First-principles data

YCrNbO6 (Pna21) was studied in r²SCAN+U, where its cell volume per atom equals 11.4 A^3/atom.
Within DFT-r2SCAN, Cu₇In₆TiO₁₄ (R-3) is found to have a compression modulus of 141 GPa.
The (111) facet of LiClO₄ (lithium perchlorate) (Pnma) was studied in DFT-r2SCAN, where its specific surface energy equals 0.22 J/m².
BaV₃O₈ (P2₁/m) was studied in DFT-HSE06, where its cell volume per atom equals 13.6 A^3/atom.